First-principles data

| Compound | Symmetry | System | Method | Result |
|---|---|---|---|---|
| η-Nb3Fe3N | Fd-3m | (110) surface, ending in Fe over 2 Nb | r2SCAN meta-GGA | work function 3.80 eV |
| MgGa2V3O8 | C2/m | (110) surface, ending in Ga over 3 O, from the bulk band edges | HSE06 hybrid DFT | electron affinity 3.69 eV |
| CuNiF4 (100) surface | P2_1/c, No. 14 | outermost layer F, subsurface Cu, from the bulk band edges | r²SCAN+U | electron affinity 5.30 eV |
| Be2TeSe (110) surface | P-4m2, No. 115 | outermost layer half a layer of Be, subsurface TeSe, from the bulk band edges | HSE06 hybrid DFT | electron affinity 3.70 eV |